Computed values

Crystal	Symmetry	Method	Formation energy [eV per atom]
TiSn3S7Te	No. 156	rev-vdW-DF2	-0.64